r2SCAN gives the Mn-Be compound MnBe$_{3}$ [P6$_{3}$/mmc] a largest atomic moment of 2.65 μB, a magnetisation of 0.81 T, a size of the spin polarisation at Fermi level of 2 % and a lead of parallel spins over the best other order of 54 meV per magnetic atom.
r²SCAN+U predicts that Li4Ni3Ti2O9 [C2/m] (remark: the magnetic order is undecided) has a largest atomic moment of 1.68 μB, a magnetisation of 0.44 T and a lead of parallel spins over the best other order of 0.0 meV per magnetic atom.
r2SCAN predicts that the W-Mo-Mn compound W$_{3}$Mo$_{4}$Mn [Im$\bar{3}$m] has a largest atomic moment of 3.25 μB, a magnetisation of 0.23 T, a size of the spin polarisation at Fermi level of 3 % and a lead of parallel spins over the best other order of 141 meV per magnetic atom.
r²SCAN+rVV10 gives the cobalt niobium telluride CoNbTe$_{2}$ [Cmce] a largest atomic moment of 1.18 μB, a magnetisation of 0.00 T, a size of the spin polarisation at Fermi level of 0.0 % and a lead of parallel spins over the best other order of -12 meV per magnetic atom.
r2SCAN gives the chromium niobium nitride Cr$_{2}$NbN$_{3}$ [P$\bar{6}$m2] a largest atomic moment of 2.26 μB, a magnetisation of 0.00 T and a lead of parallel spins over the best other order of -238 meV per magnetic atom.
r2SCAN predicts that the sodium molybdenum sulfide NaMo$_{6}$S$_{8}$ [P$\bar{3}$] (remark: the magnetic order is undecided) has a largest atomic moment of 0.10 μB, a magnetisation of 0.04 T, a size of the spin polarisation at Fermi level of 66 % and a lead of parallel spins over the best other order of 3 meV per magnetic atom.
HSE06 predicts that the lithium iron fluoride Li$_{3}$FeF$_{6}$ [R$\bar{3}$] has a largest atomic moment of 4.13 μB, a magnetisation of 0.00 T and a lead of parallel spins over the best other order of -1 meV per magnetic atom.
r2SCAN gives the Mn-Rh-Al compound MnRhAl$_{2}$ [P4/mmm] a largest atomic moment of 2.89 μB, a magnetisation of 0.56 T, a size of the spin polarisation at Fermi level of 14 % and a lead of parallel spins over the best other order of 25 meV per magnetic atom.